Crystal, Symmetry, Functional, Remark, Highest phonon wavenumber at q = 0 (without LO–TO splitting) [cm^-1]
BaCuZn₂F₈, P1̄, DFT (r2SCAN), without LO-TO splitting, 497
Ruddlesden–Popper Cs₂SnI₂Cl₂, -, r2SCAN+rVV10, has imaginary modes; without LO-TO splitting, 112
Zr₂SnC MAX phase, -, DFT (r2SCAN), without LO-TO splitting, 552
ZrP₂O₆F₂, P3̄m1, r2SCAN+rVV10, without LO-TO splitting, 1153